First-principles data

We ran scalar-relativistic MP2 on an isolated system of one neutral lithium atom and one neutral magnesium atom (lowest electronic state found, relative to the separate atoms) (remark: not checked against measurements) and found that its interaction energy (0.05 Å apart) is 7509.4 eV, its interaction energy (0.07 Å apart) is 4827.7 eV, its interaction energy (0.1 Å apart) is 2909.2 eV, its interaction energy (0.125 Å apart) is 2056.9 eV, its interaction energy (0.15 Å apart) is 1516.6 eV and its interaction energy (0.2 Å apart) is 901.1 eV.
We ran r2SCAN+rVV10 on one Ir atom on free-standing monolayer 1T-PtS2 with one S vacancy in the upper face (at the transition state for passing through) and found that its height above the sheet's mid-plane is 0.17 Å, its Bader charge of Ir is 0.32 e, its Hirshfeld moment of Ir is 0.02 μB, its net spin moment is 1 μB, its shortest Ir-S distance is 2.21 Å and its shortest Ir-Pt distance is 2.50 Å.